| crystal | case | functional | remark | result |
|---|---|---|---|---|
| elementary step CHOH* + * → CH* + OH* on tetragonal WSi<sub>2</sub>(112) with Si termination | - | harmonic transition-state theory on rev-vdW-DF2 | this method missed its lab check on barriers; the surface itself rearranges | lg(k<sub>fwd</sub>/s⁻¹) at 200 °C 7.3; lg(k<sub>fwd</sub>/s⁻¹) at 300 °C 8.2; lg(k<sub>fwd</sub>/s⁻¹) at 400 °C 8.9; lg(k<sub>rev</sub>/s⁻¹) at 300 °C, site-normalised, unit coverages -9.2 |
| the reaction CHC* + O* → C2* + OH* on Ni(111) | - | harmonic transition-state theory on rev-vdW-DF2 | this method missed its lab check on barriers | log10 of the site-normalized forward rate constant in s⁻¹ at unit coverages, 200 °C -2.4; log10 of the site-normalized forward rate constant in s⁻¹ at unit coverages, 300 °C 0.4; log10 of the site-normalized forward rate constant in s⁻¹ at unit coverages, 400 °C 2.3; lg(k<sub>rev</sub>/s⁻¹) at 300 °C, site-normalised, unit coverages 6.5 |
| H-transfer step from adsorbed CH<sub>3</sub>C(C)OH to the Ir(211) surface, CH<sub>3</sub>C(C)OH* → CH<sub>2</sub>C(C)OH* + H* | - | harmonic transition-state theory on optB88-vdW//rev-vdW-DF2 | the same calculation in rev-vdW-DF2 missed its lab check on barriers | lg(k<sub>fwd</sub>/s⁻¹) at 200 °C 4.9; lg(k<sub>fwd</sub>/s⁻¹) at 300 °C 6.2; lg(k<sub>fwd</sub>/s⁻¹) at 400 °C 7.1; lg(k<sub>rev</sub>/s⁻¹) at 300 °C, site-normalised, unit coverages 3.9 |
| CHCHC* → CHC* + CH* step on the Al-terminated (110) facet of γ-TiAl | - | harmonic transition-state theory on optB88-vdW//rev-vdW-DF2 | the same calculation in rev-vdW-DF2 missed its lab check on barriers | lg(k<sub>fwd</sub>/s⁻¹) at 200 °C 8.6; lg(k<sub>fwd</sub>/s⁻¹) at 300 °C 9.4; lg(k<sub>fwd</sub>/s⁻¹) at 400 °C 9.9; lg(k<sub>rev</sub>/s⁻¹) at 300 °C, site-normalised, unit coverages 4.2 |
| *TaNF<sub>4</sub> + *H → *TaNF<sub>3</sub> + *HF step over N-terminated ε-phase TaN(10-11) | - | harmonic transition-state theory on optB88-vdW//rev-vdW-DF2 | the same calculation in rev-vdW-DF2 missed its lab check on barriers; a lower path, on which other bonds change too, may exist; a much lower path may exist; a reactant or product has no intact minimum | log10 of the site-normalized forward rate constant in s⁻¹ at unit coverages, 200 °C -13.5; log10 of the site-normalized forward rate constant in s⁻¹ at unit coverages, 300 °C -8.8; log10 of the site-normalized forward rate constant in s⁻¹ at unit coverages, 400 °C -5.5 |
| the reaction HCO* → CH* + O* on W(110) | - | harmonic transition-state theory on optB88-vdW//rev-vdW-DF2 | the same calculation in rev-vdW-DF2 missed its lab check on barriers | lg(k<sub>fwd</sub>/s⁻¹) at 200 °C 11.8; lg(k<sub>fwd</sub>/s⁻¹) at 300 °C 12.1; lg(k<sub>fwd</sub>/s⁻¹) at 400 °C 12.3; lg(k<sub>rev</sub>/s⁻¹) at 300 °C, site-normalised, unit coverages -5.7 |
| MoI<sub>4</sub>* + H* → MoI<sub>3</sub>* + HI* on Si-terminated tetragonal MoSi<sub>2</sub>(112) | - | harmonic transition-state theory on r2SCAN+rVV10//rev-vdW-DF2 | the same calculation in rev-vdW-DF2 missed its lab check on barriers; close to its periodic image, so may depend on the cell's size; further bonds break past the saddle | log10 of the site-normalized forward rate constant in s⁻¹ at unit coverages, 200 °C -9.4; log10 of the site-normalized forward rate constant in s⁻¹ at unit coverages, 300 °C -5.5; log10 of the site-normalized forward rate constant in s⁻¹ at unit coverages, 400 °C -2.7; lg(k<sub>rev</sub>/s⁻¹) at 300 °C, site-normalised, unit coverages -6.2 |
| O-transfer step from adsorbed MoOF to the Mo(111) surface, MoOF* → MoF* + O* | - | harmonic transition-state theory on RPBE//rev-vdW-DF2 | - | lg(k<sub>fwd</sub>/s⁻¹) at 200 °C 5.2; lg(k<sub>fwd</sub>/s⁻¹) at 300 °C 6.6; lg(k<sub>fwd</sub>/s⁻¹) at 400 °C 7.5; lg(k<sub>rev</sub>/s⁻¹) at 300 °C, site-normalised, unit coverages 8.5 |
| loss of one H atom from adsorbed HN(CH<sub>3</sub>)<sub>2</sub> to the N/Ti-terminated TiN(100) surface, leaving N(CH<sub>3</sub>)<sub>2</sub>* and H* | - | harmonic transition-state theory on r2SCAN+rVV10//rev-vdW-DF2 | the same calculation in rev-vdW-DF2 missed its lab check on barriers | lg(k<sub>fwd</sub>/s⁻¹) at 200 °C 2.8; lg(k<sub>fwd</sub>/s⁻¹) at 300 °C 4.5; lg(k<sub>fwd</sub>/s⁻¹) at 400 °C 5.7; lg(k<sub>rev</sub>/s⁻¹) at 300 °C, site-normalised, unit coverages 6.2; base-10 logarithm of the reactive sticking coefficient at 300 °C -3.0 |
| the reaction COOH* → CO2* + H* on Si-terminated Mo5Si3(110) | - | harmonic transition-state theory on rev-vdW-DF2 | this method missed its lab check on barriers | lg(k<sub>fwd</sub>/s⁻¹) at 200 °C 5.1; lg(k<sub>fwd</sub>/s⁻¹) at 300 °C 6.5; lg(k<sub>fwd</sub>/s⁻¹) at 400 °C 7.4; lg(k<sub>rev</sub>/s⁻¹) at 300 °C, site-normalised, unit coverages 3.0 |
| elementary step CHCHCCH* + O* → CHCHCC* + OH* on Ru(10-15) | - | harmonic transition-state theory on optB88-vdW//rev-vdW-DF2 | the same calculation in rev-vdW-DF2 missed its lab check on barriers | log10 of the site-normalized forward rate constant in s⁻¹ at unit coverages, 200 °C 0.3; log10 of the site-normalized forward rate constant in s⁻¹ at unit coverages, 300 °C 2.6; log10 of the site-normalized forward rate constant in s⁻¹ at unit coverages, 400 °C 4.2; lg(k<sub>rev</sub>/s⁻¹) at 300 °C, site-normalised, unit coverages 3.3 |
| *SiHF<sub>2</sub> → *SiF<sub>2</sub> + *H on TaSi<sub>2</sub>(10-12) (Si-terminated) | - | harmonic transition-state theory on optB88-vdW//rev-vdW-DF2 | the same calculation in rev-vdW-DF2 missed its lab check on barriers | lg(k<sub>fwd</sub>/s⁻¹) at 200 °C 10.3; lg(k<sub>fwd</sub>/s⁻¹) at 300 °C 10.8; lg(k<sub>fwd</sub>/s⁻¹) at 400 °C 11.2; lg(k<sub>rev</sub>/s⁻¹) at 300 °C, site-normalised, unit coverages 9.3 |
| the reaction CH3CH2CHC* → CH3CHCHC* + H* on Si-terminated NbSi2(10-12) | - | harmonic transition-state theory on RPBE//rev-vdW-DF2 | - | lg(k<sub>fwd</sub>/s⁻¹) at 200 °C 1.5; lg(k<sub>fwd</sub>/s⁻¹) at 300 °C 3.5; lg(k<sub>fwd</sub>/s⁻¹) at 400 °C 4.9; lg(k<sub>rev</sub>/s⁻¹) at 300 °C, site-normalised, unit coverages 2.5 |
| the reaction RuF4* → RuF3* + F* on Al-terminated RuAl(100) precovered with 11.2 F per nm² | 1.07 nm² cell | harmonic transition-state theory on optB88-vdW//rev-vdW-DF2 | the same calculation in rev-vdW-DF2 missed its lab check on clean surfaces' barriers; the surface itself rearranges; the layer rearranges into a higher form than its reference, and a lower one may exist | lg(k<sub>fwd</sub>/s⁻¹) at 200 °C 5.1; lg(k<sub>fwd</sub>/s⁻¹) at 300 °C 6.5; lg(k<sub>fwd</sub>/s⁻¹) at 400 °C 7.6; lg(k<sub>rev</sub>/s⁻¹) at 300 °C, site-normalised, unit coverages 9.2 |
| reaction Rh(Me-amd)(CO)2* + O* → Rh(CO)2* + CH3NC(CH3)(O)NCH3* on Rh(111) | Me-amd: N,N'-dimethylacetamidinate | harmonic transition-state theory on optB88-vdW//rev-vdW-DF2 | the same calculation in rev-vdW-DF2 missed its lab check on barriers; only an estimate, as no saddle converged | log10 of the site-normalized forward rate constant in s⁻¹ at unit coverages, 200 °C -6.7; log10 of the site-normalized forward rate constant in s⁻¹ at unit coverages, 300 °C -3.4; log10 of the site-normalized forward rate constant in s⁻¹ at unit coverages, 400 °C -1.0; lg(k<sub>rev</sub>/s⁻¹) at 300 °C, site-normalised, unit coverages 6.8 |
| O atom transfer from adsorbed CO<sub>2</sub> to the Al-terminated θ-CuAl<sub>2</sub>(001) surface, leaving CO* | - | harmonic transition-state theory on rev-vdW-DF2 | this method missed its lab check on barriers; the surface itself rearranges; the saddle is mainly another motion than the bond's breaking | lg(k<sub>fwd</sub>/s⁻¹) at 200 °C 8.3; lg(k<sub>fwd</sub>/s⁻¹) at 300 °C 9.1; lg(k<sub>fwd</sub>/s⁻¹) at 400 °C 9.7; lg(k<sub>rev</sub>/s⁻¹) at 300 °C, site-normalised, unit coverages 2.3; base-10 logarithm of the reactive sticking coefficient at 300 °C 0.0 |
| C<sub>2</sub>H<sub>6</sub>(ads) → C<sub>2</sub>H<sub>5</sub>(ads) + H(ads) on Ni-terminated δ-Ni<sub>2</sub>Si(100) (axes b < a < c) | - | harmonic transition-state theory on RPBE//rev-vdW-DF2 | - | lg(k<sub>fwd</sub>/s⁻¹) at 200 °C 3.8; lg(k<sub>fwd</sub>/s⁻¹) at 300 °C 5.3; lg(k<sub>fwd</sub>/s⁻¹) at 400 °C 6.4; lg(k<sub>rev</sub>/s⁻¹) at 300 °C, site-normalised, unit coverages 10.4; base-10 logarithm of the reactive sticking coefficient at 300 °C -10.4 |
| the reaction CH3N* → CH3* + N* on Ni/Si-terminated NiSi(111) | - | harmonic transition-state theory on r2SCAN+rVV10//rev-vdW-DF2 | the same calculation in rev-vdW-DF2 missed its lab check on barriers | lg(k<sub>fwd</sub>/s⁻¹) at 200 °C -10.1; lg(k<sub>fwd</sub>/s⁻¹) at 300 °C -6.0; lg(k<sub>fwd</sub>/s⁻¹) at 400 °C -3.1; lg(k<sub>rev</sub>/s⁻¹) at 300 °C, site-normalised, unit coverages -11.9 |
| loss of one O atom from adsorbed HCHO to the Al/Ni-terminated NiAl(110) surface, leaving CH<sub>2</sub>* and O* | - | harmonic transition-state theory on RPBE//rev-vdW-DF2 | - | lg(k<sub>fwd</sub>/s⁻¹) at 200 °C 6.4; lg(k<sub>fwd</sub>/s⁻¹) at 300 °C 7.6; lg(k<sub>fwd</sub>/s⁻¹) at 400 °C 8.5; lg(k<sub>rev</sub>/s⁻¹) at 300 °C, site-normalised, unit coverages 3.6; base-10 logarithm of the reactive sticking coefficient at 300 °C -6.7 |
| conversion of the SiCl<sub>3</sub>OC(CH<sub>3</sub>)(CHC(CH<sub>3</sub>)(O)) adsorbate to acetylacetonate and SiCl<sub>3</sub> adspecies at the Si-terminated (011) face of IrSi (Miller indices for a unit cell with b < a < c) | acac: acetylacetonate | harmonic transition-state theory on r2SCAN+rVV10//rev-vdW-DF2 | the same calculation in rev-vdW-DF2 missed its lab check on barriers; a lower, chelated state may have been missed | lg(k<sub>fwd</sub>/s⁻¹) at 200 °C -4.6; lg(k<sub>fwd</sub>/s⁻¹) at 300 °C -1.4; lg(k<sub>fwd</sub>/s⁻¹) at 400 °C 0.8 |
| reaction Hf(N(CH3)2)(NH2)* → Hf(HN(CH3)2)(NH)* on Hf/N-terminated HfN(100) | - | harmonic transition-state theory on optB88-vdW//rev-vdW-DF2 | the same calculation in rev-vdW-DF2 missed its lab check on barriers; the program warned about an electronic state | lg(k<sub>fwd</sub>/s⁻¹) at 200 °C -7.8; lg(k<sub>fwd</sub>/s⁻¹) at 300 °C -3.9; lg(k<sub>fwd</sub>/s⁻¹) at 400 °C -1.3; decadic logarithm of the backward rate coefficient in s⁻¹ at 300 °C 5.3 |
| *Ti(CH<sub>3</sub>)F<sub>3</sub> → *TiF<sub>3</sub> + *CH<sub>3</sub> on the Al-terminated (110) facet of Al<sub>3</sub>Ti | - | harmonic transition-state theory on r2SCAN+rVV10//rev-vdW-DF2 | the same calculation in rev-vdW-DF2 missed its lab check on barriers | lg(k<sub>fwd</sub>/s⁻¹) at 200 °C 4.1; lg(k<sub>fwd</sub>/s⁻¹) at 300 °C 5.8; lg(k<sub>fwd</sub>/s⁻¹) at 400 °C 7.0 |
| the reaction CO2* → CO* + O* on Al/Sc-terminated Al3Sc(111) | - | harmonic transition-state theory on r2SCAN+rVV10//rev-vdW-DF2 | the same calculation in rev-vdW-DF2 missed its lab check on barriers | lg(k<sub>fwd</sub>/s⁻¹) at 200 °C 10.3; lg(k<sub>fwd</sub>/s⁻¹) at 300 °C 11.0; lg(k<sub>fwd</sub>/s⁻¹) at 400 °C 11.5; lg(k<sub>rev</sub>/s⁻¹) at 300 °C, site-normalised, unit coverages -2.7; base-10 logarithm of the reactive sticking coefficient at 300 °C 0.0 |
| SiCl<sub>2</sub>F<sub>2</sub>(a) → SiCl<sub>2</sub>F(a) + F(a) step on the C49-TiSi<sub>2</sub>(021) slab terminated by Si (bulk cell with a < c < b) | - | harmonic transition-state theory on RPBE//rev-vdW-DF2 | the reactant is unbound in this method, so this means little | lg(k<sub>fwd</sub>/s⁻¹) at 200 °C 0.0; lg(k<sub>fwd</sub>/s⁻¹) at 300 °C 2.1; lg(k<sub>fwd</sub>/s⁻¹) at 400 °C 3.6 |